Calculated properties

ordered In0.5Al0.5N (space group Cm, No. 8), Si(N) (next to 3 Al and 1 In), (10-10) biaxial strain ε_∥ = +1% (ordered-cell indexing), 1 of 16 sublattice sites
functional: PBE+D3(BJ)
total spin magnetic moment of the cell: 1 Bohr magnetons
largest single-site spin moment (m_max): 0.170 Bohr magnetons

Mg2Ga3AlO8 (space group Imm2), neutral Ga vacancy (4-fold site), 28-atom cell
functional: DFT (LDA)
total spin magnetic moment of the cell: 3 Bohr magnetons
largest single-site spin moment (m_max): 0.529 Bohr magnetons

K2GeAs2 (space group Ibam), neutral As vacancy, 30-atom cell
functional: DFT-PBE
total spin magnetic moment of the cell: 1 Bohr magnetons
largest single-site spin moment (m_max): 0.109 Bohr magnetons

SrFe2P4O14 (space group P-1, No. 2), Fe(P)^{0} (site 2 of 2), 42-atom host supercell
functional: DFT (r2SCAN)
remark: not the ground state
total spin magnetic moment of the cell: 23 Bohr magnetons
largest single-site spin moment (m_max): 3.990 Bohr magnetons

HfSSe (space group P3m1, No. 156), Ta(Hf), 1/9 substitution
functional: TASK
remark: doubtful
total spin magnetic moment of the cell: 1 Bohr magnetons
largest single-site spin moment (m_max): 0.482 Bohr magnetons

K2HgO2 (space group I4/mmm, No. 139), Al(Hg), 1/5 substitution
functional: PBE+D3(BJ)
total spin magnetic moment of the cell: 1 Bohr magnetons
largest single-site spin moment (m_max): 0.402 Bohr magnetons

Se2S7 (space group P1, No. 1), As(Se) (site 2 of 2), 25% As doping
functional: PBE+D3(BJ)
total spin magnetic moment of the cell: 0.999 Bohr magnetons
largest single-site spin moment (m_max): 0.295 Bohr magnetons

CrO3 (space group Ama2, No. 40), vanadium substitutional on Cr, 1/8 substitution
functional: PBE+D3(BJ)
total spin magnetic moment of the cell: 1 Bohr magnetons
largest single-site spin moment (m_max): 0.508 Bohr magnetons

In2Al2P3As (space group Pmm2, No. 25), V(P)^{0} (site 2 of 2), 32-atom host supercell
functional: DFT-PBE
remark: doubtful
total spin magnetic moment of the cell: 0.328 Bohr magnetons
largest single-site spin moment (m_max): 0.028 Bohr magnetons

InGa4AlSb6 (space group P3m1), Cd substituting for Ga (site 2 of 4), 1 in 12
functional: DFT-PBE
remark: doubtful
total spin magnetic moment of the cell: 0.224 Bohr magnetons
largest single-site spin moment (m_max): 0.008 Bohr magnetons

Mg2GeSiO6 (space group R3), Ga substituting for Si, 1 in 4
functional: DFT (LDA)
remark: doubtful: the moment doesn't fit the electron count, so bands are partly filled on this k-mesh
total spin magnetic moment of the cell: 0.879 Bohr magnetons
largest single-site spin moment (m_max): 0.064 Bohr magnetons

VF4, Mo substituting for V in a sheet, 1 in 4
functional: DFT (r2SCAN)
total spin magnetic moment of the cell: 5 Bohr magnetons
largest single-site spin moment (m_max): 1.357 Bohr magnetons

Cr2O3 (space group R-3c), P substituting for O, 1 in 24
functional: DFT (r2SCAN)
total spin magnetic moment of the cell: 1 Bohr magnetons
largest single-site spin moment (m_max): 2.339 Bohr magnetons

ordered CdSe0.5Te0.5 (space group R3m, No. 160), V(Cd)^{0} (next to 1 Se and 3 Te), 28-atom host supercell
functional: DFT (r2SCAN)
remark: doubtful: the moment doesn't fit the electron count, so bands are partly filled on this k-mesh
total spin magnetic moment of the cell: 0.748 Bohr magnetons
largest single-site spin moment (m_max): 0.117 Bohr magnetons

InAl2N3 (space group Cm, No. 8), V(In)^{0} (site 1 of 2), 36-atom host supercell
functional: revTPSS
total spin magnetic moment of the cell: 3 Bohr magnetons
largest single-site spin moment (m_max): 0.463 Bohr magnetons

ordered Hf0.25Ti0.75O2 (space group Immm, No. 71), V(Ti)^{0} (site 2 of 2), 36-atom host supercell
functional: DFT-PBE
remark: doubtful: the moment doesn't fit the electron count, so bands are partly filled on this k-mesh
total spin magnetic moment of the cell: 3.778 Bohr magnetons
largest single-site spin moment (m_max): 0.754 Bohr magnetons